Computed values

RPBE predicts that S diffusion along the Σ9 (114)[1-10] symmetric tilt grain boundary in fcc Rh (remark: the same calculation in r2SCAN missed its lab check) has an E_seg relative to the most stable bulk Rh site (negative = bound) of -0.86 eV.